According to the bands' velocities (r2SCAN, with PBEsol's spin-orbit correction), HfAs in No. 225 (spin-orbit: if heavy) has a plasma energy in r2SCAN, with any correction for spin-orbit coupling of 6.58 eV. At the the bands' velocities (r2SCAN, with PBEsol's spin-orbit correction) level, HfGe2 in P6222 shows a plasma energy in r2SCAN, with any correction for spin-orbit coupling of 5.23 eV.